rev-vdW-DF2 predicts that a sheet of H2NiO2 (space group P-3m1) (4 layers) has an energy of cleavage of 0.6 J m⁻².
rev-vdW-DF2 predicts that a two-dimensional (2D) nanosheet of hexagonal GeC (germanium carbide) (space group P63/mmc) (N = 3 layers) has an energy of cleavage of 0.3 J m⁻².
PET-OMat-S+D3(BJ) (machine-learned potential) gives a two-dimensional (2D) nanosheet of monoclinic As2Te3 (arsenic tritelluride) (space group C2/m) (1L) an energy of cleavage of 0.5 J m⁻².
PBE+D3(BJ) predicts that a two-dimensional (2D) nanosheet of hexagonal MoSTe (space group P63mc) (N = 4 layers) has an energy of cleavage of 0.9 J m⁻².
optB88-vdW gives a two-dimensional (2D) nanosheet of monoclinic NbS2Cl2 (space group C2/m) (1L) an energy of cleavage of 0.4 J m⁻².
rev-vdW-DF2 predicts that a two-dimensional (2D) nanosheet of molybdite (molybdenum(VI) oxide) (1L) has an energy of cleavage of 0.3 J m⁻².
rVV10 gives a two-dimensional (2D) nanosheet of orthorhombic SnGeSe2 (space group Pmc21) (1L) (remark: doubtful) an energy of cleavage of 0.5 J m⁻².
LDA gives a sheet of NbS2 (space group R-3m) (2 layers) an energy of cleavage of 0.3 J m⁻².
PBE+D3(BJ) predicts that a two-dimensional (2D) nanosheet of trigonal InGaS2 (space group P-3m1) (1L) has an energy of cleavage of 0.3 J m⁻².
rev-vdW-DF2 predicts that a two-dimensional (2D) nanosheet of trigonal PbBr2 (lead(II) bromide) (space group P-3m1) (N = 2 layers) has an energy of cleavage of 0.2 J m⁻².
LDA gives a two-dimensional (2D) nanosheet of rhombohedral GaS (gallium(II) sulfide) (space group R-3m) (1L) (remark: doubtful: it includes the strain energy of another functional's geometry) an energy of cleavage of 0.2 J m⁻².
PBE+D3(BJ) predicts that a two-dimensional (2D) nanosheet of rhombohedral ScSbSe2Te (space group R3m) (1L) has an energy of cleavage of 0.5 J m⁻².
PBE+D3(BJ) gives a two-dimensional (2D) nanosheet of hexagonal NbSeTe (space group P63mc) (N = 2 layers) an energy of cleavage of 0.6 J m⁻².
rev-vdW-DF2 predicts that a sheet of HfTiN2Cl2 (space group P21/m) (2 layers) has an energy of cleavage of 0.2 J m⁻².
PET-OMat-S+D3(BJ) (machine-learned potential) predicts that a two-dimensional (2D) nanosheet of monoclinic InGaSe2 (space group Cm) (1L) has an energy of cleavage of 0.3 J m⁻².
rev-vdW-DF2 predicts that a two-dimensional (2D) nanosheet of trigonal Ge3SSeTe (space group P3m1) (N = 2 layers) has an energy of cleavage of 1.1 J m⁻².
PET-OMat-S+D3(BJ) (machine-learned potential) gives a two-dimensional (2D) nanosheet of 1T-hafnium disulphide (space group P-3m1) (N = 4 layers) an energy of cleavage of 0.4 J m⁻².
PET-MAD-S 1.6+D3(BJ) (machine-learned potential) gives a sheet of AgP2BiSe6 (space group R-3) (1 layer) an energy of cleavage of 0.3 J m⁻².
PET-OMAD-S+D3(BJ) (machine-learned potential) predicts that a two-dimensional (2D) nanosheet of rhombohedral Sc2SeTe2 (space group R3m) (N = 2 layers) has an energy of cleavage of 0.7 J m⁻².
PET-OMat-S+D3(BJ) (machine-learned potential) predicts that a two-dimensional (2D) nanosheet of monoclinic HfZrSe4 (space group C2/m) (N = 3 layers) has an energy of cleavage of 0.5 J m⁻².
LDA predicts that a two-dimensional (2D) nanosheet of rhombohedral GeTiO3 (space group R-3) (1L) has an energy of cleavage of 0.2 J m⁻².
rev-vdW-DF2 predicts that a two-dimensional (2D) nanosheet of orthorhombic SnGeSeTe (space group Pmc21) (1L) has an energy of cleavage of 0.5 J m⁻².
LDA predicts that a two-dimensional (2D) nanosheet of rhombohedral SnBiSbTe4 (space group R3m) (N = 2 layers) has an energy of cleavage of 0.3 J m⁻².
PBE+D3(BJ) gives a two-dimensional (2D) nanosheet of trigonal HfSeTe (space group P3m1) (N = 4 layers) an energy of cleavage of 0.5 J m⁻².
MACE-MPA-0+D3(BJ) (machine-learned potential) predicts that a two-dimensional (2D) nanosheet of orthorhombic MgSn3O4 (space group Amm2) (N = 2 layers) has an energy of cleavage of 0.5 J m⁻².
rev-vdW-DF2 predicts that a two-dimensional (2D) nanosheet of monoclinic WHfSe4 (space group Cm) (N = 2 layers) has an energy of cleavage of 0.4 J m⁻².
LDA gives a two-dimensional (2D) nanosheet of alpha-molybdenum ditelluride (N = 2 layers) an energy of cleavage of 0.2 J m⁻².
PBE+D3(BJ) gives a two-dimensional (2D) nanosheet of β-indium monoselenide (space group P63/mmc) (N = 2 layers) an energy of cleavage of 0.3 J m⁻².
LDA predicts that a two-dimensional (2D) nanosheet of rhombohedral germanium monoselenide (1L) has an energy of cleavage of 0.6 J m⁻².
PBE+D4 gives a two-dimensional (2D) nanosheet of Bi2Te3-type diindium tritelluride (space group R-3m) (N = 3 layers) an energy of cleavage of 0.5 J m⁻².
r2SCAN+D3(BJ) predicts that a sheet of WMoO4 (space group Cm) (3 layers) has an energy of cleavage of 0.5 J m⁻².
LDA predicts that a two-dimensional (2D) nanosheet of graphite (carbon) (space group P63/mmc) (1L) has an energy of cleavage of 0.2 J m⁻².